Simulation summary

| Compound | Space group | Theory | Energy width ΔE of the transparent range above the lowest plasmon resonance [eV] | Bandwidth of hyperbolic dispersion [eV] | C* (CIE L*C*h) | L* | a* value | CIELAB b* |
|---|---|---|---|---|---|---|---|---|
| BaTaO3 | Pm-3m, #221 | r²SCAN | 0.06 | 0.00 | 49 | 53 | 4 | 49 |